Simulation summary

DFT-r2SCAN run on MgO(100) with each replaced O exchanged for 2 F, 0.7 per nm², starting from the bare surface, recoil ejection of MgF from the surface, Mg at z_top − 1.41 Å (z_top = highest atom), MgF kicked as one unit along the outward normal with its shared ligands, bonded to the surface via 4 Mg-O, 1 Mg-F and 1 F-Mg, A = 1.41 nm², T = 0 K finished: average net atomic charge (Bader) per F atom bonded to it before the recoil is applied = -0.92 e, average net atomic charge (Bader) per Mg atom bonded to it before the recoil is applied = 1.70 e, average net atomic charge (Bader) per O atom bonded to it before the recoil is applied = -1.66 e